Computed values

## Hf2Rh6C (Fm-3m), neutral C vacancy, 36-atom cell, from the pure elements
PBEsol results
energy of formation: 0.60 eV

## Rb2CaZn2SeS3 (Cm)
PBEsol results
electron effective mass: 0.26 m_e

## NdIr2Ge2 (P4/nmm)
PET-OMat-S (machine-learned potential) results
enthalpy of formation: -0.77 eV atom⁻¹

## Zr2Si (I4/mcm), Cr substituting for Si, 1 in 8
r²SCAN+rVV10 results
electronic density of states near the Fermi level (within about 0.4 eV): 0.763 states/eV per atom

## VSn (I4/mmm), (001) face, 7.4 Å thick film
BLYP results
E_vac − EF: 3.93 eV

## Fe3PtNi2 (Cmmm), (100) face, 3.6 Å thick film
LDA results
remark: doubtful: it includes the strain energy of another functional's geometry
surface energy γ: 3.05 J/m^2

## Ag6Zn6Sn (C2/m), neutral point defect V_Ag (site 1 of 3), vs. pure elements, 26 atoms/cell
SCAN+rVV10 results
remark: doubtful: it includes the strain energy of another functional's geometry
energy of formation: 0.77 eV

## Ti2AlN (P63/mmc), Nb substituting for Ti, 1 in 16
N12 results
ΔE_sub: 0.72 eV

## Mg3La4Ge (P4/mmm), (110) face, 8.3 Å thick film
r2SCAN results
mean distance to the closest neighbouring atom: 3.264 Å
film thickness (nucleus to nucleus): 5.712 Å
shortest nearest-neighbor distance: 3.068 Å

## Mg5In (Amm2), (100) face, 6.5 Å thick film
r2SCAN results
electronic density of states near the Fermi level (within about 0.2 eV): 0.525 states/eV per atom

## Ca2MnBr6 (C2/m), sheet, 1 layer
HSE12s results
CBM depth below vacuum: 2.55 eV

## Ta2Co (I4/mcm), point defect Si_Co, 1 in every 8 substituted
r2SCAN results
a: 6.104 Å
cell parameter along the c axis: 4.967 Å
average bond length at the dopant site (10 nearest neighbors): 2.613 Å
volume change per atom: 0.835 %

## PdSi3P4 (I-42m), point defect Bi_Si (site 2 of 2), 1 in every 12 substituted
MACE-MPA-0+D3(BJ) (machine-learned potential) results
ΔE_sub: 1.37 eV

## Si2CGe (Pmc21), neutral point defect Ge_Si (site 3 of 4), vs. pure elements, 32 atoms/cell
PBEsol results
energy of formation: 0.43 eV

## Hg2ZnSe3 (P3m1), point defect I_Se (next to 4 Hg), 1 in every 12 substituted
r2SCAN results
a: 4.261 Å
cell parameter along the c axis: 10.74 Å
average bond length at the dopant site (4 nearest neighbors): 3.084 Å
volume change per atom: 3.615 %

## W3ReS7Se (P3m1), point defect F_S (site 7 of 7), 1 in every 21 substituted
r²SCAN+D3(BJ) results
electronic density of states near the Fermi level (within about 0.4 eV): 0.298 states/eV per atom

## La5AgPb3 (P63/mcm)
r2SCAN results
cell volume per atom: 32.6 Å^3/atom

## Li5CuO4, (100)-cut slab, ca. 10 Å thick, in the ordered crystal's own setting, outermost Li sites occupied by K
HISS results
E_vac − E_VBM: 1.94 eV

## Sc2Rh3Ga (P-3m1), neutral Sc vacancy (site 1 of 3), 36-atom cell, from the pure elements
r²SCAN+SOC results
remark: doubtful: it includes the strain energy of another functional's geometry
energy of formation: 3.74 eV

## CaRhSiN (P4/nmm)
MACE-MPA-0 (machine-learned potential) results
remark: without LO-TO splitting
maximum zone-center phonon frequency (no LO-TO splitting): 857 cm-1

## NbFe2 (Fd-3m), point defect Zn_Fe, 1 in every 16 substituted
r2SCAN results
remark: doubtful
net spin magnetic moment per cell: 30.77 μB

## TaNi2 (Fmmm)
HSE06 results
computed Eg: 0.00 eV

## Cu2HfS3 (C2/m)
PET-MAD-S 1.6+D3(BJ) (machine-learned potential) results
arithmetic mean of the Voigt and Reuss shear moduli: 24.01 GPa
isotropic Young's modulus in the Voigt–Reuss–Hill (VRH) scheme: 63.53 GPa
νH: 0.323
longitudinal wave velocity of the polycrystalline aggregate: 3.858 km s⁻¹
aggregate shear-wave velocity VS: 1.973 km s⁻¹
θD^el: 250.9 K

## TaWS3Se, point defect Cl_S (site 1 of 3) in a sheet, 1 in every 18 substituted
r²SCAN+SOC results
remark: doubtful: it includes the strain energy of another functional's geometry
ΔE_sub: -0.20 eV